Computed values

compound  space group  system  theory  remark  defect formation enthalpy ΔHf [eV]
NaPSe3  P-1  neutral Se vacancy (site 2 of 3), 30-atom cell, from the pure elements  r2SCAN  doubtful: it includes the strain energy of another functional's geometry  0.66
Li5NbO5  C2/c  neutral Li-on-Nb antisite, 44-atom cell, from the pure elements  PET-OMat-S (machine-learned potential)  -  11.17
ZrV4Mo  F-43m  neutral vanadium vacancy (Vac_{V}), 24-atom cell, chemical potentials of the pure elements  PBEsol  -  2.46
V3WMn4  Pmmm  neutral vanadium vacancy (Vac_{V}) (14-fold site), 32-atom cell, chemical potentials of the pure elements  MACE-MPA-0 (machine-learned potential)  -  3.21